1. GeAsSe (C2/m): r²SCAN+D3(BJ) average distance from As to its 3 nearest neighbors 2.477 Å
2. triclinic Lu2TaNbO8 (P-1, triclinic), SL with (m, n) = (2, 2): SevenNet-l3i5+D3(BJ) (machine-learned potential) volume per atom 11.8 Å^3/atom
3. hexagonal ScCuSi (P63/mmc, hexagonal): WC mean density of states in a window of roughly ±0.4 eV centred on E_F 0.487 states/eV per atom
4. NiPtGe4 (P2/m), 1 + 1 superlattice: LDA mean density of states in a window of roughly ±0.4 eV centred on E_F 0.393 states/eV per atom
5. Ti4ZnRh (P4/mmm), 1 + 1 superlattice: PET-MAD-S 1.6 (machine-learned potential) modulus of rigidity (Hill average) 58.30 GPa, modulus of elasticity (Hill average) 151.1 GPa, Poisson's ratio (Voigt–Reuss–Hill average) 0.296, longitudinal wave velocity of the polycrystalline aggregate 5.632 km s⁻¹, S-wave velocity of the polycrystalline material 3.032 km s⁻¹, Debye characteristic temperature from elastic data 402.5 K
6. rhombohedral AcHFI (R3m, rhombohedral): LMBJ hole effective mass (harmonic mean over directions) 1.117 m_0
7. orthorhombic AlGaS2Te (Pmm2, orthorhombic), SL with (m, n) = (2, 2): PBEsol heat of formation -0.71 eV per atom
8. orthorhombic BeCu2SiS4 (Amm2, orthorhombic): r²SCAN electron effective mass m* 0.32 m_0
9. triclinic Mg2Sn2SbPAs2 (P1, triclinic), SL with (m, n) = (1, 1): PET-MAD-S 1.6+D3(BJ) (machine-learned potential) heat of formation -0.33 eV per atom
10. orthorhombic copper germanium sulfide (Cu2GeS3) (Imm2, orthorhombic): SCAN (remark: doubtful: it includes the strain energy of another functional's geometry) heat of formation -0.41 eV per atom [measured: Cu2GeS3 (Cc): formation enthalpy = -0.3691 eV/atom (298 K, EMF)]
11. VPdPt (Pmmm), 1 + 1 superlattice: r²SCAN Debye characteristic temperature from elastic data 372.7 K
12. β-Sn (I41/amd): r²SCAN crystallographic density D_x 7.150 g/cm3, average nearest-neighbor distance ⟨d_NN⟩ 3.044 Å, average distance from Sn to its 6 nearest neighbors 3.094 Å [measured: density = 7.28 g/cm³ (white (β), 298 K)]